DFT results

compound  symmetry  case  method  remark  CBM effective mass [m_e]
alpha-NaH2N  No. 70  +4.5% [001] uniaxial strain  PBEsol+D3(BJ)  doubtful: it relaxed to a cell whose proportions differ from the given one's by over 8%  0.40
Cs2Sn2Cl3Br3  Pmm2  -  r²SCAN  -  0.25
SrAgSF  No. 129  -  BLYP  -  0.34
SrBa2F6  No. 164  -  r²SCAN  -  0.51
α-Ga4GeO8  -  under biaxial strain of +2% in the (010) plane, other dimensions fixed  GGA-PBEsol  -  0.24
CdGe2I6  No. 164  applied [11-20]–[1-100] shear of +1.5%  DFT-LDA  doubtful  0.54
Ga4TeSe2S  No. 156  -  PBE+D3(BJ)  -  0.12
KNN  No. 160  applied [0001]–[1-100] shear of +3.6%  GGA-PBEsol  -  0.46